First-principles data

Formula  Symmetry  Case  Theory  Remark  Result  experiment
orthorhombic As1 Bi1 Ca1 Mg1 Sr1  Cmc2_1  -  DD-RSH-CAM  -  calculated smallest direct gap 1.258 eV  -
tetragonal Cs1 F1 H2 Sr1  P4/mmm  -  HSE06  -  calculated smallest direct gap 3.773 eV  -
tetragonal magnesium germanium phosphide  P-4m2  -1.5% uniaxial strain along [100], other dimensions held  HSE06  -  calculated smallest direct gap 1.086 eV; energy relative to the unstrained cell 2.276 meV/atom; uniaxial stress, positive in tension -2.169 GPa  unstrained MgGeP2 (sphalerite, F-43m): band gap = 2.0 eV
trigonal C6 Ge2 Hf1 Ti3  P3m1  -  vdW-DF  -  calculated smallest direct gap 1.066 eV  -
monoclinic As2 Au1 Cs4 Li1  C2/m  -  r²SCAN  -  calculated smallest direct gap 1.351 eV  -
tetragonal B4 Bi1 P2 Sb1  P-4m2  -  PBEsol+D3  doubtful: the gap is so narrow that the bands may be crossed or inverted  calculated smallest direct gap 0.281 eV  -
rhombohedral In1 N5 Sc2 Y2  R3m  -  PBEsol  -  calculated smallest direct gap 1.139 eV  -
zinc aluminate spinel  -  -3% biaxial strain in the (110) plane, other dimensions held  HSE06  -  calculated smallest direct gap 6.378 eV  -
trigonal Al3 As3 In1 Sb1  P3m1  +3% biaxial strain in the (10-10) plane, other dimensions held  DD-RSH-CAM  -  calculated smallest direct gap 0.798 eV  -
monoclinic In4 N1 P3  Cm  -  HISS  -  calculated smallest direct gap 0.385 eV  -
rhombohedral Al2 As1 Sb1  R3m  -0.5% uniaxial strain along [11-20]  CAM-B3LYP  -  calculated smallest direct gap 3.792 eV  -
cubic Ag1 Ga5 S8  F-43m  -  HSE06  -  calculated smallest direct gap 1.183 eV  -